Computed values

At the transition-state theory on r2SCAN+rVV10 level, tetrakis(dimethylamido)titanium adsorbed on bare copper(111) (in-plane cell area 0.88 nm²) (remark: crowded by its periodic images) shows a molecular desorption activation energy from the local Arrhenius slope at 250 °C of 1.44 eV, a log10 A (s⁻¹), molecular desorption, 250 °C of 21.6, a log10[k_des,mol (s⁻¹)] at 150 °C of 4.4, a log10[k_des,mol (s⁻¹)] at 250 °C of 7.7, a log10[k_des,mol (s⁻¹)] at 350 °C of 9.9 and a log10[k_des,mol (s⁻¹)] at 450 °C of 11.5.
According to transition-state theory on r2SCAN+rVV10, H2O adsorbed on a full inhibitor layer of trimethoxy(propyl)silane (bound by Si(nPr)(OMe)3 + H* → SiC5H13O2* + CH4O; 2.8 per nm²) on amorphous SiO2 with 4.1 OH/nm² (in-plane cell area 1.45 nm²) (remark: this method missed its lab check on layers' densities and losses; one patch of a glass that a learned potential made; the slab has a lower form) has a molecular desorption activation energy from the local Arrhenius slope at 250 °C of 0.34 eV, a log10 A (s⁻¹), molecular desorption, 250 °C of 15.9, a log10[k_des,mol (s⁻¹)] at 150 °C of 11.8, a log10[k_des,mol (s⁻¹)] at 250 °C of 12.6 and a log10[k_des,mol (s⁻¹)] at 350 °C of 13.1.
According to transition-state theory on rev-vdW-DF2//r2SCAN+rVV10, HfCl4 adsorbed on a full inhibitor layer of hexafluoroacetylacetone (enol) (bound by Hhfac + NH2* → C5HO2F6* + NH3; 1.7 per nm²), less one molecule per cell, on a-Si3N4 with 4.3 NH2/nm² and 4.3 NH/nm² (in-plane cell area 1.16 nm²) (remark: not checked against measurements; one patch of a glass that a learned potential made; the slab has a lower form; with estimated vibrations) has a molecular desorption activation energy from the local Arrhenius slope at 250 °C of 1.49 eV, a log10[k_des,mol (s⁻¹)] at 150 °C of -0.3, a log10[k_des,mol (s⁻¹)] at 250 °C of 3.1 and a log10[k_des,mol (s⁻¹)] at 350 °C of 5.4.
According to transition-state theory on optB88-vdW//r2SCAN+rVV10, 1,3-dimethylimidazol-2-ylidene adsorbed on bare molybdenum(110) (in-plane cell area 1.12 nm²) (remark: not checked against measurements) has a molecular desorption activation energy from the local Arrhenius slope at 250 °C of 3.23 eV, a log10[k_des,mol (s⁻¹)] at 150 °C of -19.4, a log10[k_des,mol (s⁻¹)] at 250 °C of -12.0, a log10[k_des,mol (s⁻¹)] at 350 °C of -7.0 and a log10[k_des,mol (s⁻¹)] at 450 °C of -3.4.
At the transition-state theory on ωB97M-V//r2SCAN+rVV10 level, Mo(CO)6 adsorbed on a full inhibitor layer of HCOOH (bound by HCOOH + OH* → CHO2* + H2O; 4.5 per nm²) on amorphous Al2O3 with 7.2 OH/nm² (in-plane cell area 1.11 nm²) (remark: not checked against measurements; one patch of a glass that a learned potential made; the slab has a lower form; with estimated vibrations) shows a molecular desorption activation energy from the local Arrhenius slope at 250 °C of 0.53 eV, a log10[k_des,mol (s⁻¹)] at 150 °C of 10.0, a log10[k_des,mol (s⁻¹)] at 250 °C of 11.3 and a log10[k_des,mol (s⁻¹)] at 350 °C of 12.1.
At the transition-state theory on r2SCAN+rVV10 level, tetrakis(dimethylamido)hafnium adsorbed on a full inhibitor layer of 3-hexyne (bound by hexyne → C6H9* + ½ H2; 3.4 per nm²), less one molecule per cell, on bare cobalt(0001) (in-plane cell area 1.47 nm²) (remark: not checked against measurements; with estimated vibrations) shows a molecular desorption activation energy from the local Arrhenius slope at 250 °C of 0.78 eV, a log10 A (s⁻¹), molecular desorption, 250 °C of 19.1, a log10[k_des,mol (s⁻¹)] at 150 °C of 9.8, a log10[k_des,mol (s⁻¹)] at 250 °C of 11.6 and a log10[k_des,mol (s⁻¹)] at 350 °C of 12.8.
At the transition-state theory on rev-vdW-DF2//r2SCAN+rVV10 level, bis(ethylcyclopentadienyl)ruthenium adsorbed on a full inhibitor layer of isopropanol (bound by iPrOH → C3H7O* + ½ H2; 5.0 per nm²), less one molecule per cell, on bare TiN(100) (1.78 nm² cell) (remark: not checked against measurements; with estimated vibrations) shows a molecular desorption activation energy from the local Arrhenius slope at 250 °C of 0.57 eV, a log10[k_des,mol (s⁻¹)] at 150 °C of 11.5 and a log10[k_des,mol (s⁻¹)] at 250 °C of 12.8.
At the transition-state theory on rev-vdW-DF2//r2SCAN+rVV10 level, tetrakis(dimethylamido)hafnium adsorbed on a full inhibitor layer of ethanol (bound by EtOH + OH* → C2H5O* + H2O; 4.1 per nm²), less one molecule per cell, on amorphous TiO2 with 4.1 OH/nm² (in-plane cell area 1.46 nm²) (remark: not checked against measurements; one patch of a glass that a learned potential made; with estimated vibrations) shows a molecular desorption activation energy from the local Arrhenius slope at 250 °C of 1.27 eV, a log10[k_des,mol (s⁻¹)] at 150 °C of 7.8, a log10[k_des,mol (s⁻¹)] at 250 °C of 10.7 and a log10[k_des,mol (s⁻¹)] at 350 °C of 12.7.
According to transition-state theory on optB88-vdW//r2SCAN+rVV10, MoCl5 adsorbed on a full inhibitor layer of butanal (bound by butanal → C4H7O* + ½ H2; 3.8 per nm²) on bare ruthenium(0001) (in-plane cell area 1.57 nm²) (remark: not checked against measurements; it binds more strongly between the inhibitors; the adsorbed precursor is ionized, so this holds only at about one per cell; with estimated vibrations) has a molecular desorption activation energy from the local Arrhenius slope at 400 °C of 1.22 eV, a log10[k_des,mol (s⁻¹)] at 250 °C of 5.1, a log10[k_des,mol (s⁻¹)] at 400 °C of 7.7 and a log10[k_des,mol (s⁻¹)] at 550 °C of 9.4.
At the transition-state theory on ωB97M-V//r2SCAN+rVV10 level, tricarbonyl(trimethylenemethane)ruthenium adsorbed on a full inhibitor layer of (dimethylamino)trimethylsilane (bound by SiMe3(NMe2) + H* → SiC3H9* + C2H7N; 2.5 per nm²), less one molecule per cell, on amorphous HfO2 with 6.7 OH/nm² (in-plane cell area 1.19 nm²) (remark: not checked against measurements; one patch of a glass that a learned potential made; with estimated vibrations) shows a molecular desorption activation energy from the local Arrhenius slope at 250 °C of 0.74 eV, a log10[k_des,mol (s⁻¹)] at 150 °C of 8.8, a log10[k_des,mol (s⁻¹)] at 250 °C of 10.5 and a log10[k_des,mol (s⁻¹)] at 350 °C of 11.6.
At the transition-state theory on optB88-vdW//r2SCAN+rVV10 level, tricarbonyl(cycloheptatriene)molybdenum adsorbed on bare W(110) (1.13 nm² cell) (remark: not checked against measurements; the adsorbed molecule has a nearly broken bond) shows a molecular desorption activation energy from the local Arrhenius slope at 250 °C of 5.44 eV, a log10[k_des,mol (s⁻¹)] at 150 °C of -43.4, a log10[k_des,mol (s⁻¹)] at 250 °C of -31.0, a log10[k_des,mol (s⁻¹)] at 350 °C of -22.6 and a log10[k_des,mol (s⁻¹)] at 450 °C of -16.6.
According to transition-state theory on optB88-vdW//r2SCAN+rVV10, dichlorobis(cyclopentadienyl)hafnium adsorbed on AlN(0001) with 3/4 ML NH2 and 1/4 ML NH3 on the top-layer Al atoms (in-plane cell area 1.00 nm²) (remark: not checked against measurements; the polar slab has an unscreened field) has a molecular desorption activation energy from the local Arrhenius slope at 250 °C of 0.76 eV, a log10[k_des,mol (s⁻¹)] at 150 °C of 8.4, a log10[k_des,mol (s⁻¹)] at 250 °C of 10.2, a log10[k_des,mol (s⁻¹)] at 350 °C of 11.3 and a log10[k_des,mol (s⁻¹)] at 450 °C of 12.2.
At the transition-state theory on HSE06-D3(BJ)//r2SCAN+rVV10 level, H2O adsorbed on a full inhibitor layer of (dimethylamino)trimethylsilane (bound by SiMe3(NMe2) + H* → SiC3H9* + C2H7N; 3.9 per nm²) on amorphous Ta2O5 with 4.7 OH/nm² (in-plane cell area 1.27 nm²) (remark: r2SCAN+rVV10 missed its lab check on layers' densities and losses; one patch of a glass that a learned potential made; the slab has a lower form) shows a molecular desorption activation energy from the local Arrhenius slope at 250 °C of 0.55 eV, a log10[k_des,mol (s⁻¹)] at 150 °C of 9.9, a log10[k_des,mol (s⁻¹)] at 250 °C of 11.2, a log10[k_des,mol (s⁻¹)] at 350 °C of 12.0 and a log10[k_des,mol (s⁻¹)] at 450 °C of 12.6.
At the transition-state theory on rev-vdW-DF2//r2SCAN+rVV10 level, tetrakis(dimethylamido)hafnium adsorbed on a full inhibitor layer of bis(dimethylamino)dimethylsilane (bound by SiMe2(NMe2)2 + H* → SiC4H12N* + C2H7N; 1.4 per nm²), less one molecule per cell, on Cu2O(100) with 5.6 bridging OH per nm² (a model of copper's native oxide) (1.43 nm² cell) (remark: not checked against measurements; with estimated vibrations) shows a molecular desorption activation energy from the local Arrhenius slope at 250 °C of 1.10 eV, a log10[k_des,mol (s⁻¹)] at 150 °C of 9.2 and a log10[k_des,mol (s⁻¹)] at 250 °C of 11.7.
According to transition-state theory on optB88-vdW//r2SCAN+rVV10, tricarbonyl(2,3-dimethylbutadiene)ruthenium adsorbed on bare platinum(111) (in-plane cell area 1.07 nm²) (remark: not checked against measurements; its electronic state is in doubt; the adsorbed molecule has a nearly broken bond) has a molecular desorption activation energy from the local Arrhenius slope at 250 °C of 2.38 eV, a log10[k_des,mol (s⁻¹)] at 150 °C of -8.3, a log10[k_des,mol (s⁻¹)] at 250 °C of -2.9, a log10[k_des,mol (s⁻¹)] at 350 °C of 0.8 and a log10[k_des,mol (s⁻¹)] at 450 °C of 3.4.